Simulation summary

Compound, Symmetry, Theory, Result
Bi₂CdEu₂, #36, r²SCAN, incompressibility 30 GPa
Ni₄Nb, #87, GGA-PBEsol, "lowest zone-center optical phonon frequency (negative if imaginary) 184.6 cm-1; ρab (phonon-limited, 300 K) 41.24 μΩ-cm; phonon-limited resistivity along the c axis at room temperature 44.63 μΩ-cm; electron-phonon interaction constant lambda 0.364; conduction-electron mean free path at room temperature 3.483 nm"